formula  space group  functional  result
K₃BiF₆  R3  PBEsol  G_Hill 10.68 GPa; E_VRH 28.30 GPa; elastic constant C11 50.18 GPa; elastic constant C12 28.07 GPa; elastic constant C13 19.20 GPa; elastic constant C33 27.40 GPa
Cu₃SnTe₄  I-42m  PET-OMAD-S (machine-learned potential)  cell volume per atom 27.1 Å³ per atom
BaSr₂CaTa₂O₉  P-3m1  PBEsol  ε∞ (isotropic average) 4.480; direction-averaged n(0) 2.117; double refraction (ne − no) -0.039
FrLuTe₂  P6₃/mmc  PBEsol  cell volume per atom 37.3 Å³ per atom